[r2SCAN+rVV10 shifted to the HSE06 gap] PuI4 in P-1: calculated absorption onset relative to the band gap = 0.16 eV, photon energy hν at the 10 per micron onset of direct absorption = 0.80 eV, direct absorption coefficient at 589 nm = 7.8 per μm, ideal solar cell efficiency for a 0.5 μm thick absorber with direct absorption only = 5.9 %
[r2SCAN+U shifted to the HSE06 gap] MnSn2O6 in P42/mnm: calculated absorption onset relative to the band gap = 0.94 eV, photon energy hν at the 10 per micron onset of direct absorption = 3.84 eV, direct absorption coefficient at 589 nm = 0.00 per μm, ideal solar cell efficiency for a 0.5 μm thick absorber with direct absorption only = 1.7 %
[r2SCAN+rVV10 shifted to the HSE06 gap] Tl2BaSnTe4 (thallium barium tin telluride) in I-42m: calculated absorption onset relative to the band gap = 0.56 eV, photon energy hν at the 10 per micron onset of direct absorption = 1.72 eV, direct absorption coefficient at 589 nm = 13 per μm, ideal solar cell efficiency for a 0.5 μm thick absorber with direct absorption only = 18.3 %
[r2SCAN+U shifted to the HSE06 gap] Co5Mn3O16 (cobalt manganese oxide) in Cm: calculated absorption onset relative to the band gap = 0.05 eV, photon energy hν at the 10 per micron onset of direct absorption = 2.36 eV, direct absorption coefficient at 589 nm = 0.00 per μm, ideal solar cell efficiency for a 0.5 μm thick absorber with direct absorption only = 18.5 %
[r2SCAN shifted to the HSE06 gap] Sc3SnS6 (scandium tin sulfide) in R-3: calculated absorption onset relative to the band gap = 0.25 eV, photon energy hν at the 10 per micron onset of direct absorption = 1.31 eV, direct absorption coefficient at 589 nm = 8.8 per μm, ideal solar cell efficiency for a 0.5 μm thick absorber with direct absorption only = 21.6 %
[r2SCAN shifted to the HSE06 gap + SOC] Ba2SrTe3 in Immm: calculated absorption onset relative to the band gap = 0.48 eV, photon energy hν at the 10 per micron onset of direct absorption = 3.06 eV, direct absorption coefficient at 589 nm = 0.00 per μm, ideal solar cell efficiency for a 0.5 μm thick absorber with direct absorption only = 8.8 %
[r2SCAN+rVV10 shifted to the HSE06 gap] Sr4BiPO in I4mm: calculated absorption onset relative to the band gap = 0.05 eV, photon energy hν at the 10 per micron onset of direct absorption = 2.39 eV, direct absorption coefficient at 589 nm = 5.5 per μm, ideal solar cell efficiency for a 0.5 μm thick absorber with direct absorption only = 27.2 %
[r2SCAN+rVV10 shifted to the HSE06 gap] BeGeSb2 in I-42d: calculated absorption onset relative to the band gap = 1.19 eV, photon energy hν at the 10 per micron onset of direct absorption = 1.90 eV, direct absorption coefficient at 589 nm = 27 per μm, ideal solar cell efficiency for a 0.5 μm thick absorber with direct absorption only = 4.8 %
[r2SCAN+rVV10 shifted to the HSE06 gap] KRhH2F8 in P-1: calculated absorption onset relative to the band gap = 0.94 eV, photon energy hν at the 10 per micron onset of direct absorption = 3.14 eV, direct absorption coefficient at 589 nm = 0.00 per μm, ideal solar cell efficiency for a 0.5 μm thick absorber with direct absorption only = 4.9 %
[r2SCAN+rVV10 shifted to the HSE06 gap] Ba4InTe5 (barium indium telluride) in I4: calculated absorption onset relative to the band gap = 0.13 eV, photon energy hν at the 10 per micron onset of direct absorption = 0.59 eV, direct absorption coefficient at 589 nm = 7.8 per μm, ideal solar cell efficiency for a 0.5 μm thick absorber with direct absorption only = 7.8 %
[r2SCAN+rVV10 shifted to the HSE06 gap] Rb3SmSc2Te6 (rubidium samarium scandium telluride) in C2/m (remark: 4f levels left out): calculated absorption onset relative to the band gap = 0.73 eV, photon energy hν at the 10 per micron onset of direct absorption = 2.55 eV, direct absorption coefficient at 589 nm = 0.00 per μm, ideal solar cell efficiency for a 0.5 μm thick absorber with direct absorption only = 8.8 %
[r2SCAN+rVV10 shifted to the HSE06 gap] Na3PmAc2Te6 in C2/m (remark: 4f levels left out): calculated absorption onset relative to the band gap = 0.69 eV, photon energy hν at the 10 per micron onset of direct absorption = 2.86 eV, direct absorption coefficient at 589 nm = 0.00 per μm, ideal solar cell efficiency for a 0.5 μm thick absorber with direct absorption only = 7.2 %
[r2SCAN shifted to the HSE06 gap] CsK3Au2H6 in P-3m1: calculated absorption onset relative to the band gap = 0.47 eV, photon energy hν at the 10 per micron onset of direct absorption = 3.60 eV, direct absorption coefficient at 589 nm = 0.00 per μm, ideal solar cell efficiency for a 0.5 μm thick absorber with direct absorption only = 7.2 %
[r2SCAN shifted to the HSE06 gap] TmPS in Pnma (remark: 4f levels left out): calculated absorption onset relative to the band gap = 0.01 eV, photon energy hν at the 10 per micron onset of direct absorption = 2.21 eV, direct absorption coefficient at 589 nm = 6.8 per μm, ideal solar cell efficiency for a 0.5 μm thick absorber with direct absorption only = 14.1 %
[r2SCAN+rVV10 shifted to the HSE06 gap] K2PuS3 in C2/m: calculated absorption onset relative to the band gap = 0.18 eV, photon energy hν at the 10 per micron onset of direct absorption = 1.99 eV, direct absorption coefficient at 589 nm = 13 per μm, ideal solar cell efficiency for a 0.5 μm thick absorber with direct absorption only = 23.7 %
[r2SCAN+rVV10 shifted to the HSE06 gap] C7H5N5O3 in Pnma: calculated absorption onset relative to the band gap = 0.00 eV, photon energy hν at the 10 per micron onset of direct absorption = 2.52 eV, direct absorption coefficient at 589 nm = 0.00 per μm, ideal solar cell efficiency for a 0.5 μm thick absorber with direct absorption only = 13.2 %
[r2SCAN+rVV10 shifted to the HSE06 gap] Li2CeNdSe4 (lithium cerium neodymium selenide) in P2/m (remark: 4f levels left out): calculated absorption onset relative to the band gap = 0.36 eV, photon energy hν at the 10 per micron onset of direct absorption = 4.34 eV, direct absorption coefficient at 589 nm = 0.00 per μm, ideal solar cell efficiency for a 0.5 μm thick absorber with direct absorption only = 9.6 %
[r2SCAN shifted to the HSE06 gap] Mn2AlCr3Se8 (manganese aluminum chromium selenide) in R-3m: calculated absorption onset relative to the band gap = 0.79 eV, photon energy hν at the 10 per micron onset of direct absorption = 2.26 eV, direct absorption coefficient at 589 nm = 4.8 per μm, ideal solar cell efficiency for a 0.5 μm thick absorber with direct absorption only = 12.2 %
[r2SCAN shifted to the HSE06 gap] Ca2CeHfP4 (calcium cerium hafnium phosphide) in P2/m: calculated absorption onset relative to the band gap = 0.38 eV, photon energy hν at the 10 per micron onset of direct absorption = 1.18 eV, direct absorption coefficient at 589 nm = 43 per μm, ideal solar cell efficiency for a 0.5 μm thick absorber with direct absorption only = 10.0 %
[r2SCAN+rVV10 shifted to the HSE06 gap] Tl2MgTe2 (thallium magnesium telluride) in Ibam: calculated absorption onset relative to the band gap = 0.09 eV, photon energy hν at the 10 per micron onset of direct absorption = 2.25 eV, direct absorption coefficient at 589 nm = 7.5 per μm, ideal solar cell efficiency for a 0.5 μm thick absorber with direct absorption only = 24.8 %
[r2SCAN+rVV10 shifted to the HSE06 gap] LiPbAuSe2 (lithium lead gold selenide) in P2/c: calculated absorption onset relative to the band gap = 1.19 eV, photon energy hν at the 10 per micron onset of direct absorption = 2.62 eV, direct absorption coefficient at 589 nm = 0.98 per μm, ideal solar cell efficiency for a 0.5 μm thick absorber with direct absorption only = 7.6 %
[r2SCAN shifted to the HSE06 gap + SOC] PbBiBS4 in P21: calculated absorption onset relative to the band gap = 0.13 eV, photon energy hν at the 10 per micron onset of direct absorption = 2.70 eV, direct absorption coefficient at 589 nm = 0.00 per μm, ideal solar cell efficiency for a 0.5 μm thick absorber with direct absorption only = 15.3 %
[r2SCAN+U shifted to the HSE06 gap] BiZnCrO5 in P21/c: calculated absorption onset relative to the band gap = 0.15 eV, photon energy hν at the 10 per micron onset of direct absorption = 2.20 eV, direct absorption coefficient at 589 nm = 0.37 per μm, ideal solar cell efficiency for a 0.5 μm thick absorber with direct absorption only = 15.6 %
[r2SCAN shifted to the HSE06 gap] Ir3Si5 (iridium silicide) in P21/c: calculated absorption onset relative to the band gap = 0.16 eV, photon energy hν at the 10 per micron onset of direct absorption = 2.08 eV, direct absorption coefficient at 589 nm = 12 per μm, ideal solar cell efficiency for a 0.5 μm thick absorber with direct absorption only = 27.2 %
[r2SCAN+rVV10 shifted to the HSE06 gap] C18H15ClN2 in P-1: calculated absorption onset relative to the band gap = 0.02 eV, photon energy hν at the 10 per micron onset of direct absorption = 3.22 eV, direct absorption coefficient at 589 nm = 0.00 per μm, ideal solar cell efficiency for a 0.5 μm thick absorber with direct absorption only = 2.9 %
[r2SCAN+U+rVV10 shifted to the HSE06 gap] PbInTiBr6 in P1: calculated absorption onset relative to the band gap = 0.12 eV, photon energy hν at the 10 per micron onset of direct absorption = 3.10 eV, direct absorption coefficient at 589 nm = 0.00 per μm, ideal solar cell efficiency for a 0.5 μm thick absorber with direct absorption only = 13.4 %
[r2SCAN shifted to the HSE06 gap] KAg2CuSe2 (potassium silver copper selenide) in C2/m: calculated absorption onset relative to the band gap = 0.11 eV, photon energy hν at the 10 per micron onset of direct absorption = 2.81 eV, direct absorption coefficient at 589 nm = 6.3 per μm, ideal solar cell efficiency for a 0.5 μm thick absorber with direct absorption only = 19.5 %
[r2SCAN+rVV10 shifted to the HSE06 gap] SrCaHgAs2 (strontium calcium mercury arsenide) in Cmc21: calculated absorption onset relative to the band gap = 0.20 eV, photon energy hν at the 10 per micron onset of direct absorption = 1.92 eV, direct absorption coefficient at 589 nm = 13 per μm, ideal solar cell efficiency for a 0.5 μm thick absorber with direct absorption only = 22.1 %
[r2SCAN shifted to the HSE06 gap] K2Ni2NpS4 (potassium nickel neptunium sulfide) in C2/m: calculated absorption onset relative to the band gap = 0.18 eV, photon energy hν at the 10 per micron onset of direct absorption = 1.95 eV, ideal solar cell efficiency for a 0.5 μm thick absorber with direct absorption only = 22.4 %
[r2SCAN+rVV10 shifted to the HSE06 gap] RbSr2USe5 in Immm: calculated absorption onset relative to the band gap = 0.10 eV, photon energy hν at the 10 per micron onset of direct absorption = 2.19 eV, direct absorption coefficient at 589 nm = 5.3 per μm, ideal solar cell efficiency for a 0.5 μm thick absorber with direct absorption only = 26.5 %
[r2SCAN+U shifted to the HSE06 gap] CaTiSn(PO4)3 in R3c: calculated absorption onset relative to the band gap = 0.43 eV, photon energy hν at the 10 per micron onset of direct absorption = 5.87 eV, direct absorption coefficient at 589 nm = 0.00 per μm, ideal solar cell efficiency for a 0.5 μm thick absorber with direct absorption only = 2.5 %
[r2SCAN+rVV10 shifted to the HSE06 gap] CsScTeSe in R3m: calculated absorption onset relative to the band gap = 0.61 eV, photon energy hν at the 10 per micron onset of direct absorption = 2.30 eV, direct absorption coefficient at 589 nm = 0.00 per μm, ideal solar cell efficiency for a 0.5 μm thick absorber with direct absorption only = 12.7 %